Computed values

With HSE, we obtain for GaAg [No. 221] a density of states within about 0.2 eV of the Fermi level of 0.293 states/eV per atom and a mean Fermi velocity of 13.85 10⁵ m/s.
With r²SCAN, we obtain for Fr3HBr2 [P-3m1] an electron effective mass of 0.44 electron masses.
Calculations on cubic perovskite MnRbCl₃ with HSE06+BSE yield a binding energy of the lowest direct exciton of 1.075 eV, an energy of the lowest bright exciton of 4.497 eV and a refractive index at 589 nm with excitons of 1.803. In the lab, MnRbCl3 (hexagonal, P63/mmc) shows a refractive index of 1.7005 (at 643.3 nm, along c).
With r²SCAN, we obtain for CuSO₄ [No. 15] a magnetic moment of 0.17 μB per atom.